PtSnO4 (I41md), (110) surface, ending in 2 O over PtSn, from the bulk band edges; r²SCAN; electron affinity (EA) 5.80 eV
BaYAgSe2S(011) slab (#63), outermost layer Ag, subsurface Se, from the bulk band edges; HSE; electron affinity (EA) 3.54 eV
IrF4 (Fdd2), (001) surface, ending in 2 F over IrF2, from the bulk band edges; r²SCAN; electron affinity (EA) 8.38 eV
Ca5AgO6(111) slab (#12), outermost layer Ca2O2, subsurface CaAgO2, from the bulk band edges; HSE; electron affinity (EA) 2.62 eV